Calculated properties

When O interstitial in a TiN(001)/amorphous HfO2/TiN(001) stack with 5.2 additional O per nm² (1.8 Å from the outermost atomic plane of the electrode at interface 2, 8.6×10¹³ cm⁻²) is calculated with LAK (remark: one site in one model; the defect moves or rebonds away from this site; includes a wider rearrangement of the stack; not checked against measurements), the formation energy with the electron reservoir at the electrode Fermi level and O2 molecules as the atomic reservoir is -1.62 eV.